We ran r²SCAN+rVV10 on a (001)-oriented SrNbO3/P4mm-PbZr0.5Ti0.5O3/SrNbO3 heterostructure with SrO-terminated electrodes under short-circuit boundary conditions (17 cation planes thick, ending in (Zr,Ti)O2, ordered alloy, cubic perovskite SrNbO3 strained to fit the film, abrupt single-domain model) (remark: not checked against measurements; sensitive to the k-mesh; carriers spilled into the film in r2SCAN+rVV10, so barriers and fields reflect a pinned band edge, not the interface) and found that its E_⊥ in the film (normal to the film plane, negative if opposing P) is -2.6 MV/cm.
When a shorted capacitor of polar (Pca21) Hf0.5Zr0.5O2 (001) between W(110) electrodes (8 cation planes thick, ordered alloy, at -2% biaxial strain, bcc W strained to fit the film, abrupt single-domain model, polarization counted from cubic fluorite) is calculated with PBEsol on r²SCAN+rVV10 geometries (remark: not checked against measurements), the E_⊥ in the film (normal to the film plane, negative if opposing P) is 1.1 MV/cm.
When the Mo/o-Hf0.5Zr0.5O2/Mo stack in short circuit ((001)-oriented Pca2_1 film, (110)-oriented metal) (8-cation-layer monodomain film, cation-ordered, biaxially strained by +1%, sharp interfaces, bcc Mo electrodes strained to the film lattice, P referenced to cubic fluorite) is calculated with PBEsol on r²SCAN+rVV10 geometries (remark: not checked against measurements), the E_⊥ in the film (normal to the film plane, negative if opposing P) is -2.0 MV/cm.
We ran PBEsol on r²SCAN+rVV10 geometries on a shorted PbTiO3-based FeCAP (P4mm phase, (001) orientation) with Pt(001) electrodes (17 cation planes thick, ending in TiO2, fcc Pt strained to fit the film, abrupt single-domain model, with Zr in place of all the outermost cations at its top interface, polarized away from the top interface) (remark: not checked against measurements) and found that its E_⊥ in the film (normal to the film plane, negative if opposing P) is -0.1 MV/cm.
We ran PBEsol on r²SCAN+rVV10 geometries on the Ru/o-Hf0.5Zr0.5O2/Ru stack in short circuit ((111)-oriented Pca2_1 film, (0001)-oriented metal) (6 cation planes thick, ordered alloy, at +1% biaxial strain, hcp Ru strained to fit the film, abrupt single-domain model, polarization counted from cubic fluorite) (remark: not checked against measurements) and found that its E_⊥ in the film (normal to the film plane, negative if opposing P) is 1.2 MV/cm.
When a short-circuited TiC(111)/AlN(0001)/TiC(111) capacitor with a wurtzite film and C-terminated electrodes (8 cation layers thick, rock-salt TiC strained to match the film, abrupt interfaces, single domain) is calculated with TASK on r²SCAN+rVV10 geometries (remark: not checked against measurements), the E_⊥ in the film (normal to the film plane, negative if opposing P) is 17.4 MV/cm.
When the short-circuited WN(0001)/Pca2_1-HfO2(001)/WN(0001) heterostructure with each electrode terminated by its W plane (thickness 8 cation planes, NiAs-structured WN strained in plane to the ferroelectric, atomically sharp interfaces, monodomain, polarization with respect to the cubic fluorite phase) is calculated with TASK on r²SCAN+rVV10 geometries (remark: not checked against measurements; the electrode is strained by up to 6.7%), the E_⊥ in the film (normal to the film plane, negative if opposing P) is 2.7 MV/cm.
We ran RPBE on r²SCAN+rVV10 geometries on the short-circuited NbN(111)/Pca2_1-HfO2(001)/NbN(111) heterostructure with each electrode terminated by its Nb plane (NaCl-type NbN strained onto a film of 8 cation planes, sharp-interface monodomain model, polarization relative to the cubic CaF₂-type structure) (remark: not checked against measurements) and found that its E_⊥ in the film (normal to the film plane, negative if opposing P) is 3.5 MV/cm.
When a shorted capacitor of wurtzite Al0.67Sc0.33N (0001) between Al(111) electrodes (8 cation planes thick, ordered alloy with zigzag chains of the rarer cation, fcc Al strained to fit the film, abrupt single-domain model, with 1 N removed and 1 O added for each outermost cation at its top interface, polarized away from the top interface) is calculated with LDA on r²SCAN+rVV10 geometries (remark: not checked against measurements), the E_⊥ in the film (normal to the film plane, negative if opposing P) is 2.6 MV/cm.
We ran TASK on r²SCAN+rVV10 geometries on a shorted PbTiO3-based FeCAP (P4mm phase, (001) orientation) with Pd(001) electrodes (17 cation planes thick, ending in PbO, fcc Pd strained to fit the film, abrupt single-domain model) (remark: not checked against measurements) and found that its E_⊥ in the film (normal to the film plane, negative if opposing P) is -2.9 MV/cm.
When wurtzite Al0.67Sc0.33N(0001) sandwiched between short-circuited Hf(0001) electrodes (8 cation layers thick, ordered alloy with zigzag minority-cation chains, hcp Hf strained to match the film, single domain) is calculated with PBEsol in Quantum ESPRESSO on r²SCAN+rVV10 geometries (remark: not checked against measurements; an interface reacted; a band edge is near the Fermi level in r2SCAN+rVV10, so carriers may spill into the film), the E_⊥ in the film (normal to the film plane, negative if opposing P) is 3.9 MV/cm.
We ran r²SCAN+rVV10 on the Al/o-Hf0.5Zr0.5O2/Al stack in short circuit ((001)-oriented Pca2_1 film, (110)-oriented metal) (idealized single-domain stack with sharp interfaces, ordered alloy film of 8 cation planes, its in-plane lattice imposed on cubic close-packed Al, polarization taken as the change from cubic fluorite) (remark: not checked against measurements; the electrode is strained by up to 6.9%; an electrode reconstructed) and found that its E_⊥ in the film (normal to the film plane, negative if opposing P) is 1.7 MV/cm.